- clean AlN(101̄0), surface N atom (bonded to 3 Al, and to Sn of the adsorbate; 0.1 Å above the adsorbate-free surface's top heavy atom) beside reacted Sn(NMe2)4 (split into C4H12N2Sn (on Al and N), C2H6N (on Al and N) and C2H6N (on Al)), at a coverage of 0.59/nm²: r²SCAN+rVV10 (remark: other products may be lower) smallest bond length d(N–Al) 1.85 angstrom, maximum N–Al bond length 1.88 angstrom, bond length between surface N and adsorbate Sn 2.28 angstrom